At the DFT (r2SCAN) level, La4PdO7 (C2/m, No. 12) (+1% [001] uniaxial strain, lateral dimensions fixed) shows an energy relative to the unstrained cell of 0.678 meV/atom and a uniaxial stress, positive in tension of 1.748 GPa. According to DFT (r2SCAN), Na4IrS4 (C2/m, No. 12) (remark: not the ground state) has a longitudinal speed of sound in a polycrystal of 3.430 km/s, a transverse speed of sound in a polycrystal of 1.557 km/s and an elastic Debye temperature of 186.5 K. At the DFT (PBEsol) level, ZnIn4P4Se (R3m, No. 160) (+2.4% (0001) biaxial strain, out-of-plane dimension fixed) shows an electron effective mass of 0.03 electron masses. According to MACE-MPA-0 (machine-learned potential), Cu3ZnAl2 (Imma, No. 74) ((001) in-plane biaxial strain of -1.2%) has an energy relative to the unstrained cell of 2.585 meV/atom and a mean in-plane stress, positive in tension of -2.717 GPa. At the DFT (r2SCAN) level, ReFe2Si (Fm-3m, No. 225) shows a density of states within about 0.2 eV of the Fermi level of 0.676 states/eV per atom, a mean Fermi velocity of 3.004 10⁵ m/s, a spin polarisation near the Fermi level of 59.57 % and a largest spin moment on one atom of 1.387 μB. According to TASK, Co6TiSi4 (P-6m2, No. 187) has a density of states within about 0.4 eV of the Fermi level of 0.656 states/eV per atom. According to hybrid DFT (HSE06), Be2CuInTe4 (I-42m, No. 121) has a density of 5.581 g/cm³, a mean distance to the nearest neighbour of 2.532 Å, a lattice constant a of 5.906 Å, a lattice constant c of 12.06 Å and a mean distance from the In site to its 4 nearest neighbours of 2.775 Å. At the GW (G0W0 from PBE) level, Zr2AuAl3 (R-3m, No. 166) shows a density of states within about 0.2 eV of the Fermi level of 0.652 states/eV per atom. At the hybrid DFT (HSE06) level, Y3IrCuNiAl3 (P-62m, No. 189) shows a density of states within about 0.4 eV of the Fermi level of 0.579 states/eV per atom. At the DFT (r2SCAN) level, SrCa3Ni4 (P3m1) shows a transverse speed of sound in a polycrystal of 2.004 km/s and an elastic Debye temperature of 226.0 K. At the MACE-MPA-0 (machine-learned potential) level, TiGa3 (Pm-3m, No. 221) shows a formation energy of -0.35 eV per atom. At the PET-OMat-S (machine-learned potential) level, Ti3Mo3CN2 (P31m, No. 157) shows a formation energy of -0.78 eV per atom.